Calculated properties

[OFR2] manganese carbide Mn2C (space group I4/mcm): theoretical energy band gap = 0.0 eV
[BLYP] intermetallic ScAuCu (space group Cmcm): theoretical energy band gap = 0.0 eV
[r2SCAN+D3(BJ)] Mg2SeTe (space group R3m): theoretical energy band gap = 2.4 eV
[HSE06+D3(BJ)] SbN2SeS (space group C2/m): theoretical energy band gap = 0.0 eV